First-principles data

| crystal | space group | functional | remark | result |
|---|---|---|---|---|
| V3Fe | Pm-3n | r2SCAN | With all its spins parallel, the crystal lies 24 meV per spin above this order in r2SCAN, which is far more than in the model. So its spins don't follow the model, and none of these values can be relied on | antiferromagnetic ordering temperature 114 K; TCW 145 K |
| calcium iron ruthenium arsenide (CaFeRuAs2) | I-4m2 | r2SCAN | - | antiferromagnetic ordering temperature 544 K; slowest magnon speed 36 km s⁻¹ |